Simulation summary

PBEsol on rescaled r2SCAN geometries predicts that interstitial Ar in Pd (Fm-3m) (Ar takes a site of Pd and pushes that atom out, under 1 bar of Ar, if no compound forms) (remark: not checked against measurements; run without spin, though r2SCAN would give the crystal moments; the small cell strains the interstitial, raising its energy) has a log₁₀ c_eq (dissolved Ar atoms per host atom, T = 100 °C) of -128.9, a log₁₀ c_eq (dissolved Ar atoms per host atom, T = 400 °C) of -74.0 and a log₁₀ c_eq (dissolved Ar atoms per host atom, T = 800 °C) of -48.4.
r2SCAN+rVV10 on rescaled r2SCAN geometries gives interstitial Ar in TaN (P-62m) (under 1 bar of Ar, if no compound forms) (remark: not checked against measurements; the small cell strains the interstitial, raising its energy) a log₁₀ c_eq (dissolved Ar atoms per host atom, T = 100 °C) of -185.7, a log₁₀ c_eq (dissolved Ar atoms per host atom, T = 400 °C) of -106.4 and a log₁₀ c_eq (dissolved Ar atoms per host atom, T = 800 °C) of -69.6.